Calculated properties

crystal, symmetry, case, functional, remark, result
monoclinic YNbSe4, C2/c, -, PBEsol, -, lowest Γ-point phonon frequency excluding acoustic modes (imaginary reported as negative) 41.45 cm-1
Zr3BN, R32, -, LDA, -, mean density of states in a window of roughly ±0.2 eV centred on EF 0.618 states/eV per atom
2H-tantalum disulfide, P63/mmc, +3% uniaxial strain parallel to [11-20], rVV10, -, mean density of states in a window of roughly ±0.2 eV centred on EF 0.840 states/eV per atom; E(ε) − E(0) 8.331 meV/atom; stress along the uniaxial loading direction (positive for tension) 4.426 GPa
hexagonal YZn2, P-62m, -, PBEsol, -, mean density of states in a window of roughly ±0.2 eV centred on EF 0.783 states/eV per atom; GH 34.42 GPa; polycrystalline Young's modulus (Hill) 89.60 GPa; elastic stiffness coefficient c11 107.9 GPa; elastic stiffness coefficient c12 43.71 GPa; elastic stiffness coefficient c13 66.82 GPa
monoclinic Zr2HgI2Br2, C2/m, -, HISS, -, effective mass of electrons 0.81 m₀
hexagonal ordered Mg0.5Cd1.5Pd, P6/mmm, same cell size and shape as MgPd2Zn3, PBEsol, without LO-TO splitting, top zone-centre optical mode 378 cm-1
LaYCu2Se4, P-3m1, -, r2SCAN+D3(BJ), without LO-TO splitting, top zone-centre optical mode 332 cm-1
orthorhombic K3Na6AsP2, Immm, -, LDA, -, atomic volume 22 Å3/atom